MgSc2Pd3 (P4/mmm) was studied in r2SCAN+rVV10, where its electronic DOS in a window of about ±0.4 eV centered on the Fermi energy equals 0.524 states/eV per atom.
A Hf dopant on a vanadium site in Ti2V2GeSi (P4mm) (1 in 8) was studied in r2SCAN+SOC, where its electronic DOS in a window of about ±0.4 eV centered on the Fermi energy equals 0.598 states/eV per atom.
Within DFT-r2SCAN, Co substituting for Ni in Pt2Ni2GeSi (P4mm) (1 in 8) is found to have an electronic DOS in a window of about ±0.4 eV centered on the Fermi energy of 0.221 states/eV per atom.
A Sn dopant on a Pt site (next to 6 Te) in Pt2Te3 (R-3m) (1 in 16) was studied in DFT-r2SCAN, where its electronic DOS in a window of about ±0.4 eV centered on the Fermi energy equals 0.313 states/eV per atom.
A Sn dopant on a Si site (site 3 of 5) in Ge2Si5C5 (P3m1) (1 in 20) was studied in DFT-HSE06, where its electronic DOS in a window of about ±0.4 eV centered on the Fermi energy equals 0.088 states/eV per atom.
Within r2SCAN-L, an Y dopant on an Ir site in NbIr (P4/mmm) (1 in 16) is found to have an electronic DOS in a window of about ±0.4 eV centered on the Fermi energy of 0.766 states/eV per atom.
Within HSEsol, a Zn dopant on an Ag site in AgCu4AuSn2 (Amm2) (1 in 4) is found to have an electronic DOS in a window of about ±0.4 eV centered on the Fermi energy of 0.210 states/eV per atom.
A Pt dopant on an Au site in AuGa (Pnma) (1 in 16) was studied in r2SCAN+SOC, where its electronic DOS in a window of about ±0.4 eV centered on the Fermi energy equals 0.244 states/eV per atom.
Within DFT-PBEsol, a Si dopant on a Ge site (5-fold site) in LaCuNiGe2 (Cmme) (1 in 12) is found to have an electronic DOS in a window of about ±0.4 eV centered on the Fermi energy of 0.448 states/eV per atom.
Within DFT-PBEsol, a neutral N vacancy (next to 2 Mg, 3 Sc and 1 Ta) in MgSc2TaN4 (P2/m) (32-atom cell) is found to have an electronic DOS in a window of about ±0.4 eV centered on the Fermi energy of 0.193 states/eV per atom.
Within HISS, a neutral Mo-on-Ta antisite defect in TaNb2W4Mo (Pmmm) (32-atom cell) is found to have an electronic DOS in a window of about ±0.4 eV centered on the Fermi energy of 0.409 states/eV per atom.
Within r2SCAN+SOC, Sc4SbBi3 (P2/c) is found to have an electronic DOS in a window of about ±0.4 eV centered on the Fermi energy of 0.199 states/eV per atom.
Within MS-B86bl, the neutral Ba self-interstitial in Ba3Ge2Te6 (I4/mmm) (33-atom cell) (remark: doubtful: the average over energy may be far from the value at the Fermi level itself, and can even change the other way) is found to have an electronic DOS in a window of about ±0.4 eV centered on the Fermi energy of 0.216 states/eV per atom.
Hf2Ti3Si4 (P21/c) was studied in mBEEF, where its electronic DOS in a window of about ±0.4 eV centered on the Fermi energy equals 0.566 states/eV per atom.
A neutral Zn-on-Al antisite defect (6-fold site) in Y3Zn2Al7 (R-3m) (48-atom cell) was studied in DFT-r2SCAN, where its electronic DOS in a window of about ±0.4 eV centered on the Fermi energy equals 0.310 states/eV per atom.
Within DFT-HSE06, TaCo4Al3 (I4/mmm) is found to have an electronic DOS in a window of about ±0.4 eV centered on the Fermi energy of 0.271 states/eV per atom, a spin polarisation of the electronic states near the Fermi level of -16.42 % and a highest spin magnetic moment among all atomic sites of 1.024 Bohr magnetons.
A Cd dopant on a Ni site in B20 nickel monosilicide (P213) (1 in 16) was studied in DFT (LDA) (remark: doubtful: the average over energy may be far from the value at the Fermi level itself, and can even change the other way), where its electronic DOS in a window of about ±0.4 eV centered on the Fermi energy equals 0.427 states/eV per atom.
Within DFT (LDA), a neutral Zr interstitial in MgZr3C2 (P63/mmc) (36-atom cell) is found to have an electronic DOS in a window of about ±0.4 eV centered on the Fermi energy of 0.493 states/eV per atom.
Sr2IrZn (R3m) was studied in DFT-HSE06, where its electronic DOS in a window of about ±0.4 eV centered on the Fermi energy equals 0.499 states/eV per atom.
W8Mo (I4/mmm) was studied in DFT-HSE06, where its electronic DOS in a window of about ±0.4 eV centered on the Fermi energy equals 0.378 states/eV per atom.
A Cu dopant on a Fe site in L10 NiFe (1 in 16) was studied in r2SCAN+rVV10, where its electronic DOS in a window of about ±0.4 eV centered on the Fermi energy equals 0.621 states/eV per atom, its spin polarisation of the electronic states near the Fermi level equals -56.24 %, its net spin magnetisation per cell equals 53.89 Bohr magnetons and its highest spin magnetic moment among all atomic sites equals 3.033 Bohr magnetons.
Within MS-B86bl, a neutral C vacancy (site 3 of 7) in Ti2Nb3Ta2C7 (Cm) (42-atom cell) is found to have an electronic DOS in a window of about ±0.4 eV centered on the Fermi energy of 0.319 states/eV per atom.
Zr4GaSi (I422) was studied in DFT-PBEsol, where its electronic DOS in a window of about ±0.4 eV centered on the Fermi energy equals 0.832 states/eV per atom.
Within DFT-r2SCAN, RhPt2Ga2 (P-3m1) is found to have an electronic DOS in a window of about ±0.4 eV centered on the Fermi energy of 0.232 states/eV per atom.
A neutral Ba vacancy in BaScB2O6 (R-3) (40-atom cell) was studied in DFT-r2SCAN, where its electronic DOS in a window of about ±0.4 eV centered on the Fermi energy equals 0.506 states/eV per atom.
Within LAK, an As dopant on a Ge site (next to 6 Os and 3 Sc) in ScOsGe (P-62m) (1 in 9) is found to have an electronic DOS in a window of about ±0.4 eV centered on the Fermi energy of 0.286 states/eV per atom.
Within DFT-HSE06, Li substituting for Zn in Pt9CuZn2 (P4/mmm) (1 in 8) is found to have an electronic DOS in a window of about ±0.4 eV centered on the Fermi energy of 0.591 states/eV per atom.
Within DFT-r2SCAN, a Sb dopant on a Ge site in Cu7Ge (Fm-3m) (1 in 4) (remark: doubtful) is found to have an electronic DOS in a window of about ±0.4 eV centered on the Fermi energy of 0.296 states/eV per atom.
Within DFT (LDA), HfMoN2 (P-6m2) is found to have an electronic DOS in a window of about ±0.4 eV centered on the Fermi energy of 0.434 states/eV per atom.
A neutral Ag vacancy in Pt5Ag (P4/mmm) (24-atom cell) was studied in DFT-HSE06, where its electronic DOS in a window of about ±0.4 eV centered on the Fermi energy equals 0.942 states/eV per atom.
Within DFT-HSE06, NiCu6Zn (P4/mmm) is found to have an electronic DOS in a window of about ±0.4 eV centered on the Fermi energy of 0.260 states/eV per atom.
Ta3MoN4 (P2/m) was studied in DFT-HSE06, where its electronic DOS in a window of about ±0.4 eV centered on the Fermi energy equals 0.288 states/eV per atom.